Simulation summary

B2GP-PLYP-D3(BJ)//ωB97X-D3(BJ) run on gas-phase dissociative ionization e⁻ + Si(nPr)F3 → SiF3⁺ + nPr + 2 e⁻ (remark: not checked against measurements) finished: thermodynamic threshold energy at 0 K = 13.23 eV
transition-state theory on rev-vdW-DF2//r2SCAN+rVV10 run on pristine Mo(110), HfCl4 adsorbed on a full inhibitor layer of acetic acid (bound by AcOH → C2H3O* + O* + ½ H2; 3.9 per nm²), at a gas pressure of 10 Pa, in a 1.54 nm² simulation cell (remark: not checked against measurements; with estimated vibrations) finished: log10 of the equilibrium fractional coverage by the intact molecule at 250 °C, ignoring reactions = -0.4
PBEsol with a finer k-mesh on r2SCAN+rVV10 geometries run on a shorted capacitor of tetragonal (P4mm) PbTiO3 (001) between Pd(001) electrodes, 17 cation planes thick, ending in TiO2, fcc Pd strained to fit the film, abrupt single-domain model (remark: the same calculation in HSE06 missed its lab check; carriers spilled into the film in r2SCAN+rVV10, so barriers and fields reflect a pinned band edge, not the interface) finished: electron SBH at the interface on the tail side of the polarization vector = 0.87 eV, n-type SBH (polarization into the interface) = -0.09 eV, φBp at the interface where P points from the electrode into the film = 0.79 eV, hole barrier height for polarization directed toward the interface = 1.75 eV
r2SCAN with semicore states run on amorphous In-Ga-Zn-O (In:Ga:Zn = 1:1:4), O atom (bonded to 2 Ga and 2 Zn at 1.87 to 2.25 Å), non-defective cell, melt-quench realization 2 (remark: such values missed their lab check; a learned potential made the glass) finished: C_Q(¹⁷O) = 3.94 MHz
transition-state theory on r2SCAN+rVV10 run on O-bound bis(tert-butylimido)(dimethylamido)molybdenum fragment from the reaction of Mo(NtBu)2(NMe2)2 with surface O-H (byproduct HNMe2) on amorphous Al2O3 having 7.2 OH per nm², reaction Mo(NtBu)2(NMe2)* + H2 → MoH(NtBu)2* + HNMe2, at a gas pressure of 10 Pa, in a 2.22 nm² simulation cell (remark: not checked against measurements; one patch of a glass that a learned potential made; the precursor's own reaction is doubtful; the slab has a lower form) finished: common logarithm of the net per-site reaction rate in s⁻¹ at 150 °C, competition from other reactions ignored = -12.7, common logarithm of the net per-site reaction rate in s⁻¹ at 250 °C, competition from other reactions ignored = -9.8, common logarithm of the net per-site reaction rate in s⁻¹ at 350 °C, competition from other reactions ignored = -7.8, common logarithm of the net per-site reaction rate in s⁻¹ at 450 °C, competition from other reactions ignored = -6.4
ωB97M-V//r2SCAN+rVV10 run on otherwise uncovered (11-20) surface of GaN, reaction C2H5* + H* → C2H6(g) (recombinative desorption) at two bonded surface atoms (Ga-C2H5 and N-H), 1.14 nm² surface cell (remark: r2SCAN+rVV10 missed its lab check on barriers) finished: activation energy = 2.27 eV, backward barrier from the adsorbed products = 1.67 eV
detailed balance with unit sticking on rev-vdW-DF2 run on PF3 adsorbed on the (100) facet of RuAl with Al as the terminating layer (remark: this method missed its lab check on binding energies; an adsorbate has partly split; some starts fell apart, so it may be short-lived) finished: log10 k_des (s⁻¹) at 200 °C = -2.9, log10 k_des (s⁻¹) at 300 °C = 0.4, log10 k_des (s⁻¹) at 400 °C = 2.6
transition-state theory on rev-vdW-DF2//r2SCAN+rVV10 run on a-HfO2 (6.7 OH/nm²), tetrakis(dimethylamido)hafnium adsorbed on a full inhibitor layer of chlorotrimethylsilane (bound by SiMe3Cl + H* → SiC3H9* + HCl; 2.5 per nm²), at a gas pressure of 10 Pa, in a 1.19 nm² simulation cell (remark: not checked against measurements; one patch of a glass that a learned potential made; with estimated vibrations) finished: log10 of the equilibrium fractional coverage by the intact molecule at 250 °C, ignoring reactions = -9.0
r²SCAN run on InAs (indium arsenide) [F-43m], γ-line for a rigid shift of 1/2[1-10] on the (111) plane, shuffle set, free-hole concentration of 10×10²⁰ cm⁻³ (remark: not checked against measurements) finished: unstable stacking energy, atoms relaxed laterally as well as along the fault normal = 750 mJ/m², fractional slip displacement at the energy maximum, with lateral as well as normal relaxation = 0.5
r2SCAN+rVV10 with PBEsol's Born charges and ε∞ run on anatase TiO2 with 2 Y for Ti and 1 O vacancy in 12 formula units, lowest arrangement found, stress-free, space group P1, the ideal anatase cell's axes a ≤ b, single domain at 0 K and fixed strain (remark: this method missed its lab check; the cell is polar, so this may be a frozen ferroelectric's response) finished: smallest principal static dielectric constant εs,min = 20.9, intermediate principal value of the static permittivity tensor = 30.6, static dielectric constant εs (largest principal component) = 47.6
r2SCAN+rVV10 run on α-cristobalite SiO2(101) with 4.9 single silanols per nm², etch step (*NH)2(*O)SiF + HF(g) + HF(g) → (*NH)(*O)SiF2···*NH2 + HF(g) (HF adding across the Si-N back bond, with a second HF as the proton's relay; NH in place of two of the site's O neighbours), 1.63 nm² cell finished: zero-point correction to the joint adsorption energy of both molecules before they react = 0.11 eV, ZPE correction to the reaction energy (separated reactants → separated products) = 0.18 eV
r2SCAN+rVV10 run on Al/Nb co-substituted HfO2 (monoclinic, P21/c) with cation fractions of 6.25% and 6.25%, respectively, epitaxially strained to the (001) plane of the polar phase at 0% biaxial strain, in its own lowest-energy orientation, single Hf28Al2Nb2O64 SQS (remark: not checked against measurements) finished: mean static relative permittivity at constant strain = 18.7, static κ normal to the film at fixed strain, long axis out-of-plane, 2-fold axis in-plane = 15.5, mean high-frequency relative permittivity = 4.67, minimum principal static dielectric constant (clamped, constant strain) = 15.3, intermediate principal clamped static permittivity ε^S = 20.3, ε_max^S (static, largest principal value) = 20.5
a collision-limit estimate on ωB97M(2)//PBE0-D3(BJ) run on gas-phase reaction TiMe(NMe2)3 → TiMe(NMe2)2 + NMe2 (remark: not checked against measurements) finished: log₁₀ of the upper-bound high-pressure-limit rate coefficient in s⁻¹ at 200 °C = -18.0, log₁₀ of the upper-bound high-pressure-limit rate coefficient in s⁻¹ at 300 °C = -11.3, log₁₀ of the upper-bound high-pressure-limit rate coefficient in s⁻¹ at 400 °C = -6.5
r2SCAN+rVV10 run on wurtzite AlN co-doped with Mg (8.33% of cation sites) and Ti (8.33% of cation sites), (0001) growth plane, +3% biaxial strain, disorder represented by a single quasi-random Al40Mg4Ti4N48 supercell (remark: not checked against measurements) finished: √(C33^D/ρ) = 9.45 km/s
scalar-relativistic r2SCAN run on pair of neutral B and Te atoms in vacuum, lowest state found, E(AB) − E(A) − E(B) (remark: not checked against measurements) finished: V(r = 1 Å) = 52.73 eV, V(r = 1.1 Å) = 33.84 eV, V(r = 1.2 Å) = 20.69 eV, V(r = 1.3 Å) = 11.53 eV, V(r = 1.4 Å) = 5.289 eV, V(r = 1.5 Å) = 1.162 eV
RPBE//rev-vdW-DF2 run on reaction 2 TaCl5(g) + 11 Al(CH3)3(g) → Ta2Al(s) + 10 Al(CH3)2Cl(g) + 13 CH3(g) (remark: this method missed its lab check, putting depositions too far uphill) finished: ΔEel for the reaction = 16.91 eV, reaction Gibbs energy at 200 °C with all gaseous species at partial pressures of 1 bar = 9.06 eV, reaction Gibbs energy at 300 °C with all gaseous species at partial pressures of 1 bar = 7.65 eV, reaction Gibbs energy at 400 °C with all gaseous species at partial pressures of 1 bar = 6.25 eV